Formula  System  Functional  Specific surface energy [J m⁻²]
CrB-type strontium monosilicide  (100) face, 7.2 Å film  PET-OMat-S (machine-learned potential)  0.78